Calculated properties

formula  symmetry  method  electrons per atom (filled shells, Zr 4d)  band centre from the Fermi level (filled shells, Zr 4d) [eV]  electrons per atom (filled shells, Pd 4d)  band centre from the Fermi level (filled shells, Pd 4d) [eV]  electrons per atom (filled shells, Pt 5d)  band centre from the Fermi level (filled shells, Pt 5d) [eV]
Zr$_{2}$Pd$_{3}$Pt$_{3}$  No. 47  DFT-r2SCAN  2.8  -4.35  9.2  -4.16  9.0  -4.40